Computed values

AgLaFr2Br6 (space group Fm-3m), neutral Br_i, 40-atom supercell; GGA-PBEsol (remark: doubtful); net magnetic moment of the simulation cell (spin only) 0.000 Bohr magnetons; max. atomic spin moment ms 0.000 Bohr magnetons
CaPtF6 (calcium hexafluoroplatinate) (space group R-3), Al_Pt, 1 of 4 replaced; r2SCAN+D3(BJ); net magnetic moment of the simulation cell (spin only) 1 Bohr magnetons; max. atomic spin moment ms 0.138 Bohr magnetons
PbRb4Br6 (space group R-3c), neutral Va_Br, 44-atom supercell; GGA-PBEsol; net magnetic moment of the simulation cell (spin only) 1 Bohr magnetons; max. atomic spin moment ms 0.318 Bohr magnetons
pyrite-type GeN2 (space group Pa-3), Ag substituting for Ge, 1 in 16; mBJ; net magnetic moment of the simulation cell (spin only) 1 Bohr magnetons; max. atomic spin moment ms 0.296 Bohr magnetons
SrAgCrSe3 (space group P21/m), Cu substituting for Ag, 1 in 4; GGA-PBEsol; net magnetic moment of the simulation cell (spin only) 12 Bohr magnetons; max. atomic spin moment ms 2.912 Bohr magnetons
Cu3LaS3 (space group R-3), Ti_La, 1 of 4 replaced; r²SCAN; net magnetic moment of the simulation cell (spin only) 1 Bohr magnetons; max. atomic spin moment ms 0.966 Bohr magnetons
GaZn3ScO6 (space group R3m), neutral Va_Zn (site 3 of 3), 33-atom supercell; r²SCAN; net magnetic moment of the simulation cell (spin only) 1.998 Bohr magnetons; max. atomic spin moment ms 0.438 Bohr magnetons
GeS2 (space group Fdd2), Co substituting for Ge (site 1 of 2), 1 in 12; r2SCAN+rVV10; net magnetic moment of the simulation cell (spin only) 3 Bohr magnetons; max. atomic spin moment ms 1.997 Bohr magnetons
Al2Cu9Sr3 (space group C2/m), Fe_Cu (4-fold site), 1 of 18 replaced; HSE (remark: doubtful); net magnetic moment of the simulation cell (spin only) 2.62 Bohr magnetons
BaWO4 (barium tungstate) (space group C2/c), Si_O, 1 of 16 replaced; r²SCAN (remark: doubtful: the cells may differ in a second way, such as a distortion that only some of them made, so their differences needn't come from the stated change); net magnetic moment of the simulation cell (spin only) 2 Bohr magnetons; max. atomic spin moment ms 0.580 Bohr magnetons
orthorhombic vanadium pentoxide (space group Pmmn), Mg_V, 12.5% Mg doping; r2SCAN+D3(BJ) (remark: doubtful: this method may have relaxed the cell to another structure than the given one); net magnetic moment of the simulation cell (spin only) 1 Bohr magnetons; max. atomic spin moment ms 0.451 Bohr magnetons
Ga6InP3As4 (space group R3m), neutral P_Ga (site 4 of 6), 42-atom supercell; r2SCAN+D3(BJ); net magnetic moment of the simulation cell (spin only) 0.000 Bohr magnetons; max. atomic spin moment ms 0.000 Bohr magnetons
Na2Te2O7 (space group Imma), N substituting for O (3-fold site), 1 in 28; Hartree-Fock; net magnetic moment of the simulation cell (spin only) 1 Bohr magnetons; max. atomic spin moment ms 0.719 Bohr magnetons
Zn3MgSi2O8 (space group Imm2), neutral Va_Zn (4-fold site), 28-atom supercell; r2SCAN+D4; net magnetic moment of the simulation cell (spin only) 2 Bohr magnetons; max. atomic spin moment ms 0.312 Bohr magnetons
Ti2Ga2O7 (space group P21/c), neutral Ga_Ti, 44-atom supercell; TM; net magnetic moment of the simulation cell (spin only) 0.936 Bohr magnetons; max. atomic spin moment ms 0.393 Bohr magnetons
AlGaS2Se (space group Cm), Cd_Al, 1 of 6 replaced; GGA-PBEsol (remark: doubtful); net magnetic moment of the simulation cell (spin only) 0.445 Bohr magnetons; max. atomic spin moment ms 0.234 Bohr magnetons